DFT results

- Ba(SCN)Cl (space group P2_1/m, No. 11): DFT (r2SCAN) K/G 2.18, longitudinal sound velocity 3.83 km/s, transverse sound velocity 2.04 km/s, average sound velocity 2.28 km/s, Debye temp. 237 K, κ_min 0.54 W m-1 K-1
- Sr2MgAg3 (space group Cm): DFT (r2SCAN) plasma frequency 4.48 eV, √⟨v_F²⟩ 6.52 ×10⁵ m/s, figure of merit ρ_0λ 16.7 ×10⁻¹⁶ Ω m², ħω_p,min 3.84 eV, maximum plasma frequency 5.16 eV, ρλ product along the best axis 13.1 ×10⁻¹⁶ Ω m²
- K4NaCe3Se8 (space group R-3m): r2SCAN+rVV10 net magnetic moment μ 0.06 μB per atom
- Rb2LaPrO4 (space group P2/m, No. 10): DFT (r2SCAN) effective mass of electrons 0.69 m0
- Sc2VO4(AsO4) (space group I-4m2, No. 119): GW (G0W0@r2SCAN) computed energy gap 5.50 eV
- LaCo2As2 (space group P4/nmm, No. 129): DFT (r2SCAN) La 5d contribution to N(E_F) in states per eV per La atom 0.44, La 4f contribution to N(E_F) in states per eV per La atom 0.088, Co 3d contribution to N(E_F) in states per eV per Co atom 0.74, As 4s contribution to N(E_F) in states per eV per As atom 0.022, As 4p contribution to N(E_F) in states per eV per As atom 0.22
- La2RhPd3Sn2 (space group P3m1, No. 156): DFT (r2SCAN) interband contribution to ε_2 at 0.5 eV 66, interband contribution to ε_2 at 0.75 eV 21, interband contribution to ε_2 at 1 eV 15, interband contribution to ε_2 at 1.25 eV 10, interband contribution to ε_2 at 1.5 eV 10, interband contribution to ε_2 at 2 eV 10
- tetragonal cadmium phosphide: DFT (r2SCAN) ΔE_f -0.15 eV atom⁻¹ [experiment: formation enthalpy -27.4 kcal/mol (298 K)]
- Li3Fe2GaO6 (space group P-3m1, No. 164): r2SCAN+U O 2p orbital occupancy per atom 5.2, occupied O 2p band centre relative to the VBM -2.82 eV
- LaRhPdAs2 (space group P4/nmm, No. 129): DFT (r2SCAN) volume 19.1 Å³ per atom
- Ti2CoZn (space group P4/mmm): DFT (r2SCAN) bulk modulus B 137 GPa
- SrZnTi2O6 (space group C2/c): DFT (r2SCAN) energy spacing of the two uppermost valence bands 0.19 eV